Crystal  System  Theory  Remark  C_Q(¹¹⁵In) [MHz]  Asymmetry parameter η of the electric field gradient tensor
amorphous InGaZnO4 of low density (5.53 g/cm³)  In atom (neighbours O at 2.06, 2.10, 2.10, 2.14, 2.20 and 2.56 Å; nearest metal Ga at 3.10 Å; 2.64 Å from the defect) at interstitial H (charge +1; as a hydroxyl; nearest metals In at 2.6 Å, In at 2.6 Å, Ga at 2.8 Å, Zn at 3.1 Å and In at 3.1 Å)  r2SCAN meta-GGA  such values missed their lab check, which had only other elements; a learned potential made the glass; includes a lasting rearrangement of the glass  276  0.11